Hf$_{3}$C$_{2}$ (Fddd, orthorhombic) by r²SCAN -> density 12.46 g/cm³, energy above competing phases -13 meV/atom, cohesive energy 7.84 eV/atom, states at Fermi level 0.27 per eV per atom
CuSbS (Pnma, orthorhombic) by r2SCAN+rVV10 -> density 5.44 g/cm³, energy above competing phases 49 meV/atom, cohesive energy 3.53 eV/atom, states at Fermi level 0.02 per eV per atom
PuIr3B2 (P6/mmm) by r²SCAN -> density 17.30 g/cm³, energy above competing phases -3 meV/atom, cohesive energy 6.84 eV/atom, states at Fermi level 0.32 per eV per atom
Ca$_{12}$Ni$_{6}$Pt$_{6}$BP$_{12}$ (Pm, monoclinic), non-spin-polarized by r²SCAN -> density 5.75 g/cm³, cohesive energy 4.68 eV/atom, states at Fermi level 0.154 per eV per atom
ThCu$_{2}$P$_{2}$ (P-3m1, trigonal) by r²SCAN -> density 7.74 g/cm³, energy above competing phases 27 meV/atom, cohesive energy 4.98 eV/atom
CaMg$_{4}$Pd$_{2}$ (P4$_{2}$/mnm, tetragonal) by r²SCAN -> density 3.95 g/cm³, energy above competing phases 29 meV/atom, cohesive energy 2.92 eV/atom, states at Fermi level 0.43 per eV per atom
CsCuZrS3 (Cmcm) by r2SCAN+rVV10 -> density 4.51 g/cm³, energy above competing phases -114 meV/atom, cohesive energy 4.88 eV/atom
Ag$_{2}$ZrTe$_{3}$ (C2/m, monoclinic) by r2SCAN+rVV10 -> density 6.84 g/cm³, energy above competing phases 6 meV/atom, cohesive energy 3.84 eV/atom